{"formula": "SrP₁₅", "sg": "#2", "xc": "r2SCAN+rVV10", "single-crystal elastic constant C44 [GPa]": 16.3, "single-crystal elastic constant C55 [GPa]": 19.9, "single-crystal elastic constant C66 [GPa]": 35.4, "single-crystal elastic constant C14 [GPa]": -5.3, "single-crystal elastic constant C15 [GPa]": -3.6, "single-crystal elastic constant C16 [GPa]": 12.7}
{"formula": "C₁₄H₁₄N₄O₆", "sg": "#2", "xc": "r2SCAN+rVV10", "single-crystal elastic constant C44 [GPa]": 5.4, "single-crystal elastic constant C55 [GPa]": 16.0, "single-crystal elastic constant C66 [GPa]": 9.9, "single-crystal elastic constant C14 [GPa]": 0.8, "single-crystal elastic constant C15 [GPa]": 4.8, "single-crystal elastic constant C16 [GPa]": 4.3}
{"formula": "GeSiON₂", "sg": "#4", "xc": "r2SCAN", "ratio of bulk to shear moduli (K/G)": 1.27, "longitudinal speed of sound [km/s]": 7.53, "sound velocity vT (shear mode) [km/s]": 4.67, "mean acoustic wave velocity [km/s]": 5.15, "TD [K]": 655, "κ_min [W/(m·K)]": 1.7}
{"formula": "La₂MnPd₄Ge₃", "sg": "#115", "xc": "r2SCAN", "volume dependence of the magnetic moment, ∂ln m/∂ln V": 0.32, "incompressibility K [GPa]": 111}
{"formula": "LiSb₄F₁₃", "sg": "#82", "xc": "r2SCAN", "calculated direct band gap [eV]": 5.35, "calculated fundamental gap including spin–orbit effects [eV]": 5.19}
{"formula": "BaNiHfS₃", "sg": "#63", "xc": "r2SCAN", "principal component of the electric field gradient at the barium site [×10²¹ V/m²]": -6.74, "ηQ(Ba)": 0.92, "unsigned quadrupole coupling constant (QCC) of Ba [MHz]": 38.5, "highest nuclear quadrupole resonance frequency of barium [MHz]": 21.8, "principal component of the electric field gradient at the nickel site [×10²¹ V/m²]": -1.91, "ηQ(Ni)": 0.66}
{"formula": "B20 cobalt monogermanide", "sg": "#198", "xc": "r2SCAN", "shear modulus [GPa]": 83.7, "Young modulus [GPa]": 213, "Poisson's ratio σ": 0.27, "theoretical density [g/cm^3]": 9.05, "incompressibility K [GPa]": 154, "universal anisotropic index": 0.09, "observed": "CoGe (Ni3Sn4 type, C2/m): density 8.24 g/cm³ (pycnometric)"}
{"formula": "MgZn5Ga8", "sg": "I-4", "xc": "r2SCAN", "imaginary part of the interband dielectric function at 0.5 eV": 99, "imaginary part of the interband dielectric function at 0.75 eV": 120, "imaginary part of the interband dielectric function at 1 eV": 104, "imaginary part of the interband dielectric function at 1.25 eV": 89, "imaginary part of the interband dielectric function at 1.5 eV": 77, "imaginary part of the interband dielectric function at 2 eV": 47}
{"formula": "KAl2Br8", "sg": "P-1", "xc": "r2SCAN+rVV10", "energy above the ground-state hull [meV per atom]": 75, "E_coh per atom [eV/atom]": 3.08, "theoretical density [g/cm^3]": 3.26}
{"formula": "Co2Ni3Pd", "sg": "R-3m", "xc": "r2SCAN", "Ni local moment [Bohr magnetons]": 0.85, "Pd local moment [Bohr magnetons]": 0.30}
{"formula": "RbLiRuCl₆", "sg": "#149", "xc": "HSE06", "calculated band gap [eV]": 1.73}
{"formula": "RbSr4(BO3)3", "sg": "Ama2", "xc": "r2SCAN", "band gap pressure coefficient [meV/GPa]": 74.7, "calculated dE_g/d ln V [eV]": -6.26, "calculated derivative of the smallest direct gap with respect to ln V [eV]": -6.15, "incompressibility K [GPa]": 83.8}
{"formula": "Cu₁₂ZnGa₃", "sg": "#123", "xc": "r2SCAN", "incompressibility [GPa]": 149}
{"formula": "LaEu2Rh", "sg": "Cmcm", "xc": "r2SCAN", "cell volume per atom [Å³ per atom]": 32.6}
{"formula": "PtCuZnGa", "sg": "#216", "xc": "r2SCAN", "ΔEf [eV/atom]": -0.38}
{"formula": "RbNaBiF₆", "sg": "#163", "xc": "HSE06", "maximum magnitude of the atomic-sphere moment μ(Bi) [Bohr magnetons]": 0.15, "maximum magnitude of the atomic-sphere moment μ(F) [Bohr magnetons]": 0.12}